Q: What does HSE06-D3(BJ)//r2SCAN+rVV10 give for the reaction O-H* + HfCpCl3 → O-Hf(C5H5)Cl2* + HCl (HfCpCl3 = trichloro(cyclopentadienyl)hafnium) on amorphous Al$_{2}$O$_{3}$ with 7.2 OH/nm² (lateral cell area: 1.11 nm²) (remark: r2SCAN+rVV10 missed its lab check on barriers; a higher saddle may lie on the way; a lower path may exist; one patch of a glass that a learned potential made; other bonds change too; the slab has a lower form)?
A: The transition-state energy relative to the separated reactants is -1.03 eV.

Task: estimate the DFT-HSE06 result for Y adatom on free-standing monolayer 2H-MoS$_{2}$ (remark: the same atoms are lower as another defect; such sites, shapes and spins missed their lab check).
Answer: net atomic charge of Y from Bader analysis, charge state +1 1.77 e, total spin moment, charge state 0 1 μB, shortest Y–S interatomic distance at charge 0 2.42 angstrom, h_Y above the outer atomic plane (q = 0) 1.44 angstrom, net atomic charge of Y from Bader analysis, charge state 0 1.73 e and total spin moment, charge state -1 0.0 μB

Q: What does LC-ωPBE-D3(BJ)/SMD//B3LYP-D4 give for the aqueous cleavage of the Y-O bond of Y(OH)2(H2O)-OY(OH)2(H2O) (a cluster model of Y2O3) by H3PO4 (3 further explicit waters, etchant at 1 mol/L, a path on which the metal first binds the new group) (remark: this method missed its lab check; the metal has fewer neighbors than in many solids, so may react far more easily than its film; the metal may hold too few waters; ωB97M-V's barriers on metals are below measured ones; forms with a further bridge, which can be much lower, were left out)?
A: The ΔG‡ at 25 °C (maximum rise in G from the reactants or any prior minimum) is 47.6 kJ mol⁻¹ and the log10 of the per-bond transition state theory rate in s⁻¹ at 25 °C in 1 M etchant is 4.5.

Q: What does DFT-PBEsol give for the solute Cd on the (111) surface of Ni [Fm-3m] (unreconstructed, with the A step (close-packed, with a square microfacet), on the vicinal (557) surface with terraces 12.0 Å wide, one Cd per 7.3 Å of step, with Cd in place of a top-layer Ni atom in the terrace's middle) (remark: converged only to about 0.04 eV)?
A: The ΔΦ relative to the clean surface is -0.11 eV.

Q: What does DFT-PBEsol give for interstitial F at the coincidence interface of Si-terminated CoSi2(111) with Ti(0001) (one solute atom per 0.86 nm², matched at 7:12 surface cells, rotated by 10.9°, Ti strained by -2.2% and -2.2%) (remark: the same calculation in r2SCAN missed its lab check; an idealized interface, with no sites tried inside the Ti; the partner has distorted; the fracture surfaces are metastable; the interface was relaxed in a higher electronic state; the conductor would break within itself first)?
A: The solute-induced change in the work of separation per solute atom in the Rice-Wang model, solute on the Ti side after fracture (negative = embrittling) is -1.80 eV.

Task: estimate the harmonic transition-state theory on r2SCAN+rVV10//rev-vdW-DF2 result for the reaction HiPr-amd* → iPr-amd* + H* on Al-terminated θ-CuAl2(001) (HiPr-amd: N,N'-diisopropylacetamidine, iPr-amd: N,N'-diisopropylacetamidinate) (remark: the same calculation in rev-vdW-DF2 missed its lab check on barriers).
Answer: log10 of the forward rate constant in s⁻¹ at 200 °C 2.8, log10 of the forward rate constant in s⁻¹ at 300 °C 4.8, log10 of the forward rate constant in s⁻¹ at 400 °C 6.1, log10 of the reverse reaction rate per site in s⁻¹ at unit coverages and 300 °C 2.0 and log10 of the reaction probability per incident gas molecule at 300 °C 0.0

Q: What does transition-state theory on r2SCAN+rVV10 (no better than guessing on published processes) give for the initial uptake of BCl3 with no inhibitor on clean silicon (100) with p(2×2) buckled dimers versus amorphous Al$_{2}$O$_{3}$ with OH groups at a density of 7.2 nm⁻² (precursor pressure of 10 Pa) (remark: this method missed its lab check on sticking probabilities; first steps on ideal surfaces, not a film's selectivity; one patch of a glass that a learned potential made; the slab has a lower form; this approach missed its lab check on selectivity; uptake on bare Si may be too high)?
A: The number of orders of magnitude by which the uptake rate on bare Si exceeds that on Al$_{2}$O$_{3}$ at 400 °C is -0.1.

Task: estimate the r2SCAN-D4//PBE0-D3(BJ) result for the gas-phase reaction cyclo[C(CH2CH3)CH2CH2CH2CH2CH] → cyclo[C(CH2CH3)CHCH2CH2CHCH] + H2 (remark: not checked against measurements).
Answer: Δ$_{r}$H(298 K) 114.4 kJ mol⁻¹